intact Ga–O bond close to the Al2O3/Al0.25Ga0.75N(0001) interface, 0.1 Å into the amorphous Al2O3 from interface 1, the Ga face, (0001), of Al0.25Ga0.75N against Al2O3, total charge 0, reaction: Ga-O + H2 → Ga-H + H-O
functional: r²SCAN + harmonic transition-state theory
remark: one path at one site in one model; only H's modes are counted; no tunnelling; not checked against measurements
KIE (kH/kD) of the forward reaction at 125 °C: 1.3
KIE (kH/kD) of the forward reaction at 400 °C: 1.4
hydrogen-to-deuterium isotope effect on the backward reaction rate at 125 °C: 1.3
hydrogen-to-deuterium isotope effect on the backward reaction rate at 400 °C: 1.4

amorphous gallium zinc oxide with an atomic Ga:Zn ratio of 1:1, O atom (of a hydroxyl; neighbours Ga at 1.89 Å (which has 4 O), Ga at 1.92 Å (4 O); H at 0.982 Å; 0.98 Å from the defect) at interstitial H (charge +1; as a hydroxyl; nearest metals Ga at 2.4 Å, Ga at 2.5 Å, Ga at 2.6 Å, Zn at 2.9 Å and Zn at 3.1 Å), 1 eV broadening, energy scale calibrated to ZnO's measured peak
functional: LAK with a full core hole on r²SCAN geometries
remark: such values missed their lab check; a learned potential made the glass; includes a lasting rearrangement of the glass
O K-edge XANES onset energy at σ = 0.25 Mb: 534.49 eV
center of gravity of the O K-edge absorption from 528 to 548 eV: 539.74 eV
X-ray absorption peak energy Ep (O K edge, 1st of 2 peaks): 537.1 eV
O K-edge NEXAFS peak energy (2nd peak out of 2): 538.7 eV